r2SCAN on HSE06 geometries gives substitutional Sr on the Al site (Sr_Al) in wurtzite aluminum nitride (charge 0, spin 1/2, about Cs symmetry, nucleus: Al with 4 N at 1.87 to 1.90 Å, 3.2 Å from the atom with the most spin, mean of 2 alike) a ²⁷Al quadrupolar coupling constant of 2.43 MHz and a Voronoi spin population of the atom of -0.001 electrons. HSE06 hybrid DFT predicts that a near-interface Ge vacancy in SiO2/Ge(001) (3.4 Å into Ge from interface 1, 4-fold Ge-coordinated site) (remark: one site in one model; one charge is only metastable; not converged with the cell's size; this method missed its lab check) has a trap energy E_T − E_V for the -3/-4 transition, with respect to the a-SiO2 valence band of 4.46 eV and a conduction band minimum of amorphous SiO2 minus the (-3/-4) charge transition level of 3.02 eV. r2SCAN meta-GGA gives B on W's site in amorphous W64B20N16 (mean over sites) (remark: not checked against measurements; a learned potential made the glass; only 1 site gave a value; sites were chosen for an easy hop of the host's atom) a vacancy binding energy, E_b, with a neighbouring W vacancy (positive if attractive) of 0.21 eV and a vacancy-mechanism activation energy referenced to W self-diffusion, ΔE_m − E_b with E_b positive for attraction of 0.02 eV. PBE0-D3(BJ)/SMD//B3LYP-D4 with no outer waters predicts that the aqueous conversion of [Au(C2H3O2)2(H2O)2]⁺ (square planar, singlet, ligand bound by 2 carboxyl O) to [Au(C2H3O2)(C2H4O2)(OH)(H2O)]⁺ (square planar, singlet, ligand bound by 2 carboxyl O, protonated at carboxyl O) (balanced by liquid water; ligand, in any protonation state: acetate) (remark: not checked against measurements) has a standard Gibbs free energy change at 25 °C of 21.1 kJ mol⁻¹. CCSD(T) with measured sublimation enthalpies and rev-vdW-DF2's formation energy of the solid gives the reaction WBr5(gas) + 9/4 Si2H6(gas) ⟶ WSi2(solid) + 5/2 SiBr2(gas) + 27/4 H2(gas) an enthalpy of reaction at 298 K of -1.72 eV. ωB97M-V/SMD//B3LYP-D4 predicts that OH⁻ attack on cluster-modeled low-k organosilicate (Si(OH)3-CH3) in water with Si-C bond rupture (4 extra explicit H2O, [etchant] = 1 M, associative pathway) (remark: this method missed its lab check; B3LYP-D4 and ωB97M-V disagree, so the saddle may be misplaced) has a gas-phase electronic contribution to the activation free energy at 25 °C of 124.9 kJ mol⁻¹, a continuum solvation contribution to the Gibbs energy of activation at 25 °C of 10.4 kJ mol⁻¹, a ΔZPE term of the free-energy barrier ΔG‡ at 25 °C of -5.2 kJ mol⁻¹, a thermal enthalpy contribution to ΔG‡ at 25 °C of -2.3 kJ mol⁻¹ and a contribution of the entropy of activation to ΔG‡ at 25 °C (−TΔS‡) of 5.8 kJ mol⁻¹. r2SCAN+rVV10 on rescaled PBEsol geometries gives the (40-41) surface of Co [P63/mmc] (unreconstructed, terrace ending in a close pair of planes, vicinal to (10-10), second lowest-energy edge termination in PBEsol, whose least coordinated atom is Co with 6 neighbours) (remark: not checked against measurements) a work function Φ of 4.6 eV. In experiments on Co (phase not stated), the work function is 5 eV (clean surface in vacuum). r2SCAN molecular dynamics gives the recoil ejection of W from the surface of clean W(110) + 3.5 O/nm² (single MD trajectory, 12.17 eV outward normal recoil of W (10 W-W, 1 W-O surface bonds, depth 1.15 Å below the top atom), cell area 0.85 nm², 0 K) a strongest attractive force pulling the tungsten atom back towards the surface of 4.10 eV/Å, an upward displacement of the W atom at maximum force of 0.54 Å, a trajectory angle to the surface normal upon detachment of the tungsten of 35 °, a kinetic energy of the outgoing tungsten atom transverse to the surface normal as it comes free of 0.20 eV, a slab kinetic energy as the W atom clears the surface of 0.94 eV and a Δr_max of the slab atoms as the ejected W comes clear of 0.27 Å. r2SCAN ΔSCF on r2SCAN+rVV10 geometries predicts that a surface O atom (bonded to H and 2 Al, and to Ta of the adsorbate; donating 2 H bonds to O; level with the adsorbate-free surface's top heavy atom) beside the adsorbed product of the step O-H* + O-TaCl4* → (O)2TaCl3* + HCl (earlier: TaCl5 binds at O-H and loses Cl as HCl) on hydroxylated α-Al2O3(0001), with 15.3 bridging OH per nm² (coverage 0.73 per nm²) (remark: its lab check passed, but had no case like this; the product may have lower forms) has an O 1s core ionization energy (relative to the vacuum level of the surface with no adsorbate, calibrated using one experimental peak) of 536.22 eV, a XPS chemical shift of O 1s from the substrate component of 1.98 eV, an O 1s CLS in the initial-state approximation, relative to the substrate peak of 1.67 eV and a final-state (screening) contribution to the O 1s binding energy shift from the substrate line of 0.31 eV. HSE06 hybrid DFT predicts that the O-Si pair (O_i–Si_Hf) in HZO [Pc, no. 7] (polar orthorhombic phase, Hf and Zr in alternate (001) planes, charge -1, spin 1/2, about C1 symmetry, nucleus: O with 2 Zr at 2.03 to 2.18 Å and 1 Hf at 2.12 Å, 4.57 Å from the atom with the most spin) (remark: this charge is never the stable one) has an isotropic ¹⁷O hyperfine constant A_iso of -4.42 MHz, an axial component of the ¹⁷O hyperfine tensor, (A∥ − A_iso)/2 of -3.17 MHz, a ¹⁷O quadrupole coupling constant of 1.62 MHz, a quadrupolar asymmetry parameter η_Q of 0.58, a Voronoi spin population of the atom of 0.017 electrons and a PAW-sphere s spin population of the atom of 0.001 electrons. r2SCAN+rVV10 gives the band of the Si-O stretch of OH bonded to Si (mixed with the bend of OH bonded to Si; motion of the slab's own bonds; the 2nd highest in wavenumber of 3 such; 3 modes per cell) at the reacting site after the step O-H* + SiPh(OMe)3 → O-SiPh(OMe)2* + MeOH on α-cristobalite SiO2(101) surface with 4.9 single silanol groups per nm² (1.6 nm² per periodic cell) (remark: such values missed their lab check in r2SCAN+rVV10; the product may have lower forms) an intensity-weighted harmonic frequency ΣI_iω_i/ΣI_i of 959 cm^-1 and a harmonic frequency ω of the deuterated analog (D for H) of 926 cm^-1. HSE06 hybrid DFT predicts that an O vacancy with added NH near the interface of monoclinic HfO2(001) on amorphous SiO2 (2.0 Å into the amorphous SiO2 from interface 1) (remark: one site in one model; includes a wider rearrangement of the stack; this method missed its lab check) has a (+4/+3) charge transition level above the VBM of monoclinic HfO2 of 0.57 eV. PBEsol on r2SCAN+rVV10 geometries predicts that perovskite SrTiO3 with 1 Sr replaced by Ba and 1 Ti by Zr in a supercell of 8 formula units (one quasi-random cell, stress-free, space group R3, pseudocubic axes a ≤ b ≤ c) (remark: not checked against measurements) has a mean Z*_aa(O) of -3.05 e, an average Born effective charge of O along the b axis of -3.05 e and a mean Z*_cc(O) of -3.05 e. r2SCAN ΔSCF predicts that a Zn atom (neighbours O at 1.92, 1.93 and 1.95 Å; H at 1.71 Å; nearest metal Ga at 3.12 Å; 1.71 Å from the defect) at an O vacancy holding one H (charge +1; as H on metal; the missing O was bonded to 2 In, 1 Ga and 1 Zn; nearest metals Zn at 2.0 Å, In at 2.2 Å, In at 2.3 Å, Ga at 2.5 Å and In at 3.3 Å) in a-InGaZnO (In:Ga:Zn = 1:2:1) (remark: not checked against measurements; a learned potential made the glass; without the cell's charged background, about 0.2 eV higher per unit of positive charge) has a core-electron binding energy shift ΔCEBE of Zn 2p from the Zn mean in the defect-free film of 0.10 eV. HSE06 hybrid DFT predicts that chromium substituting for molybdenum next to one hydrogen adatom in free-standing monolayer 2H-MoSe2 (remark: the same atoms are lower as another defect; such sites, shapes and spins missed their lab check) has an out-of-plane height of H above the monolayer's outer atomic plane in the -2 charge state of 1.18 Å and a Bader charge of H for the defect in charge state -2 of -0.11 e. DLPNO-CCSD(T)/CBS//B3LYP-D4 plus ωB97M-V/SMD solvation predicts that the cleavage of the Si–Cl bond in SiH(SiH3)2–Cl (a cluster model of halogen-etched silicon) by HF in aqueous solution (3 extra explicit H2O, [etchant] = 1 M, associative pathway) (remark: this method missed its lab check; in ωB97M-V/SMD it lies below a neighboring minimum, so is no barrier from that side) has a ΔG‡(TS2, H transfer) measured from the separated reactants at 25 °C of 12.4 kJ mol⁻¹.